Ba$_2$S$_6$SbTi (space group P$\bar{3}$m1, No. 164) / PET-OMAD-S (machine-learned potential) / C11: 82.67 GPa / C12: 26.90 GPa / C13: 14.60 GPa / C33: 71.07 GPa / C44: -13.41 GPa
CCr$_2$N$_2$Nb (space group P3m1, No. 156) / SevenNet-0 (machine-learned potential) / C11: 242.4 GPa / C12: 258.2 GPa / C13: 135.7 GPa / C33: 520.2 GPa / C44: -23.26 GPa
CCrNRu (space group R3m, No. 160) / SevenNet-0 (machine-learned potential) (remark: doubtful: it relaxed to a cell whose proportions differ from the given one's by over 8%) / C11: 308.1 GPa / C12: 177.2 GPa / C13: 7.99 GPa / C33: 87.95 GPa / C44: -46.47 GPa
N$_2$VW (space group P4/mmm, No. 123) / MACE-MPA-0 (machine-learned potential) / C11: 417.7 GPa / C12: 441.7 GPa / C13: 153.9 GPa / C33: 618.0 GPa / C44: 10.72 GPa
Al$_2$GeO$_4$ (space group Fd$\bar{3}$m, No. 227) / PBEsol (remark: doubtful: the cell is unstable against strain in DFT) / C11: 220.0 GPa / C12: 147.7 GPa / C44: -50.06 GPa
LiBiO3 (space group R-3) / MACE-MPA-0 (machine-learned potential) / C11: 149.6 GPa / C12: 69.43 GPa / C13: 13.41 GPa / C33: 71.79 GPa / C44: 0.64 GPa
IrRuSi$_4$ (space group R$\bar{3}$m, No. 166) / MACE-MPA-0 (machine-learned potential) (remark: doubtful: it relaxed to a cell whose proportions differ from the given one's by over 8%) / C11: 214.6 GPa / C12: 167.5 GPa / C13: 154.4 GPa / C33: 214.4 GPa / C44: 7.06 GPa
Ba$_2$HgO$_4$Pd (space group P4/mmm, No. 123) / SevenNet-0 (machine-learned potential) / C11: 119.2 GPa / C12: 41.96 GPa / C13: 27.23 GPa / C33: 108.5 GPa / C44: -2.09 GPa
PdSiC (space group F-43m) / PET-OMat-S (machine-learned potential) / C11: 59.54 GPa / C12: 177.2 GPa / C44: -781.0 GPa
Ba$_2$GeS$_6$V (space group P$\bar{3}$m1, No. 164) / PET-OMat-S (machine-learned potential) / C11: 74.70 GPa / C12: 29.32 GPa / C13: 19.07 GPa / C33: 87.43 GPa / C44: -16.48 GPa
CoNi$_2$Si (space group Fm$\bar{3}$m, No. 225) / SevenNet-l3i5 (machine-learned potential) / C11: 168.4 GPa / C12: 172.5 GPa / C44: 96.56 GPa
GaP$_3$Sb$_2$ (space group P$\bar{6}$m2, No. 187) / MACE-MPA-0 (machine-learned potential) / C11: 41.74 GPa / C12: 59.03 GPa / C13: 24.93 GPa / C33: 64.96 GPa / C44: 12.56 GPa